Ba3Ir2O9 in P6_3/mmc
functional: r2SCAN
bulk modulus K: 82 GPa